DFT results

crystal & theory & remark & bond dissociation energy D_0 [eV] \\
\hline
gas-phase dissociation Mg(OH)(OMe) → Mg(OH) + OCH3 & B2GP-PLYP-D3(BJ)//ωB97X-D3(BJ) & not checked against measurements & 4.05 \\
gas-phase dissociation SiCpH → SiCp + H & ωB97M-V//ωB97X-D3(BJ) & not checked against measurements & 3.15 \\
O atom loss from gaseous LuOCl to form LuCl & CCSD(T)//ωB97X-D3(BJ) & not checked against measurements & 5.45 \\
F atom loss from gaseous GeF$_{3}$(OH) to form GeF$_{2}$(OH) & r2SCAN-D4//ωB97X-D3(BJ) & not checked against measurements & 5.22 \\
F atom loss from gaseous TiHF$_{2}$ to form TiHF & r2SCAN-D4//ωB97X-D3(BJ) & not checked against measurements & 6.46 \\
O atom loss from gaseous SnOI to form SnI & CCSD(T)//ωB97X-D3(BJ) & not checked against measurements & 3.32 \\
the gas-phase dissociation SnMe3(OH) → SnMe3 + OH & PBE0-D3(BJ)//ωB97X-D3(BJ) & not checked against measurements & 3.94 \\
the gas-phase dissociation Zr(CH2tBu)Cl3 → Zr(CH2tBu)Cl2 + Cl & r2SCAN-D4//ωB97X-D3(BJ) & not checked against measurements & 5.13 \\
the gas-phase dissociation CHFCl2 → CHFCl + Cl & PBE0-D3(BJ)//ωB97X-D3(BJ) & not checked against measurements & 3.35 \\
gas-phase dissociation BMe(OMe) → B(OMe) + CH3 & CCSD(T)//ωB97X-D3(BJ) & not checked against measurements & 2.27 \\
gas-phase dissociation TeH(tBu) → TeH + tBu & CCSD(T)//ωB97X-D3(BJ) & not checked against measurements & 2.03 \\
O atom loss from gaseous SbO$_{2}$(OH) to form SbO(OH) & CCSD(T)//ωB97X-D3(BJ) & not checked against measurements & 2.32 \\